Calculated properties

Formula  Space group  Case  Theory  Calculated largest spacing between adjacent energy levels near the Fermi level [eV]  Calculated occupied-unoccupied gap [eV]
orthorhombic Cd$_{2}$OS  Cmc2$_{1}$  neutral missing oxygen atom, supercell of 32 atoms  HSE06 hybrid DFT  1.641  1.641